Calculated properties

* NbNi2Al8 (Immm), (100)-plane biaxial strain: +4.5%, cell clamped out of plane: GGA-PBEsol strain energy E_s 44.73 meV/atom, mean in-plane stress σ_∥ (positive = tensile) 9.804 GPa